Compound & Symmetry & System & Theory & Remark & Formation energy from the elements [eV/atom] \\
\hline
orthorhombic Cd$_{5}$MgSTe$_{5}$ & Pmm2 & - & PET-OMat-S (machine-learned potential) & - & -0.55 \\
monoclinic PbSnSeTe & P2/m & - & DFT (PBEsol) & - & -0.37 \\
Ga2SSeTe & Pm & - & DFT-LDA & doubtful: it includes the strain energy of another functional's geometry & -0.47 \\
rhombohedral SnZn$_{6}$S$_{7}$ & R3m & - & optB88-vdW & doubtful: it includes the strain energy of another functional's geometry & -0.86 \\
tetragonal La$_{2}$Rh$_{4}$CuBi$_{3}$ & P-4m2 & - & r2SCAN meta-GGA & - & -0.53 \\
trigonal In$_{3}$AsSb$_{2}$ & P-3m1 & P3m1 order with 33% unlike pairs & DFT (PBEsol) & doubtful: a label or description may not fit the structure that was computed & -0.01 \\
orthorhombic Ca$_{3}$LaTe$_{4}$ & Cmmm & - & r2SCAN meta-GGA & - & -1.87 \\
tetragonal Mn$_{4}$FePtCo$_{4}$ & P4mm & - & MACE-MPA-0 (machine-learned potential) & - & -0.02 \\
trigonal SrMg$_{5}$P$_{4}$ & P-3m1 & - & optB86b-vdW & doubtful: it includes the strain energy of another functional's geometry & -0.87 \\
orthorhombic Mo$_{3}$C & Pnma & - & r2SCAN meta-GGA & - & 0.02 \\
monoclinic Ba$_{2}$Cu$_{2}$Cd$_{2}$Te$_{5}$ & C2/m & - & SevenNet-0 (machine-learned potential) & - & -0.83 \\
GdPtPO & P4/nmm & - & SevenNet-0 (machine-learned potential) & doubtful: it relaxed to a cell whose proportions differ from the given one's by over 8% & -1.83 \\
orthorhombic Cs$_{2}$MgCdAg$_{2}$S$_{4}$ & C222 & - & DFT-LDA & - & -0.94 \\
tetragonal Ba$_{2}$Sc$_{2}$Sn$_{2}$O & I4/mmm & - & MACE-MPA-0 (machine-learned potential) & - & -1.37 \\
tetragonal Y$_{2}$NiAl$_{4}$Ge$_{2}$ & I4/mmm & - & r2SCAN meta-GGA & doubtful: it includes the strain energy of another functional's geometry & -0.70 \\
orthorhombic PdGeS & Pca2$_{1}$ & - & r2SCAN meta-GGA & - & -0.50 \\